barium zirconium hafnium oxide Ba3ZrHf2O9 (space group P-3m1) by SevenNet-0+D3(BJ) (machine-learned potential) -> frequency of the lowest Γ-point optical mode (negative values denote imaginary frequencies) 84.64 cm⁻¹
yttrium scandium indium nitride Y6ScInN8 (space group P2/m), under biaxial strain of +1% in the (001) plane, other dimensions fixed by PBE+rVV10L -> m_e* 0.24 m0
In3GaTe2Se2 (space group C2), -0.8% uniaxial strain along [001] by DFT (r2SCAN) -> E_strain 0.313 meV/atom, uniaxial stress σ (positive in tension) -0.386 GPa
Pb6S3Se2Te (space group P4/mmm), at 2 GPa by TPSS -> V/N 28 Å3/atom
thallium nickel zirconium telluride Tl2NiZrTe4 (space group I-42m) by PET-OMat-S (machine-learned potential) (remark: without LO-TO splitting) -> ω_max(Γ) 216 cm⁻¹
Mo2S2SeTe (space group P3m1), +1% strain applied along the [0001] axis by PBE+D3(BJ) -> E_strain 0.275 meV/atom, uniaxial stress σ (positive in tension) 0.617 GPa
lithium aluminum gallium oxide Li4AlGa3O8 (space group P-3m1) by DFT (PBE) -> V/N 11 Å3/atom
Al3BN4 (space group P-43m), (001) in-plane biaxial strain of +3.6% by DFT (PBEsol) -> theoretical density 3.219 g/cm^3, mean nearest-neighbour distance 1.757 Å, shortest B–neighbor distance in the first coordination shell 1.670 Å, maximum distance from B to its first-shell neighbors 1.670 Å, strain component in the direction normal to (001) -3.846 %